Calculated properties

CsClF<sub>6</sub> in R-3, (11-20) surface plane, 7.9 Å thick / HSEsol / calculated minimum direct band gap 4.509 eV
CsClF2 in Pnnm, (010) surface, 7.6 Å film / HSE06 / calculated minimum direct band gap 6.064 eV
HgCdSSe in Pmn2<sub>1</sub>, (100) surface plane, 6.3 Å thick / r2SCAN / calculated minimum direct band gap 1.845 eV
copper(I) oxide (Cu<sub>2</sub>O) in P4<sub>3</sub>2<sub>1</sub>2, (100) surface plane, 3.7 Å thick / HSE06 (remark: doubtful: a label or description may not fit the structure that was computed) / calculated minimum direct band gap 1.598 eV; vs observed: bulk Cu2O (Pn-3m): band gap 2.0 eV (0 K)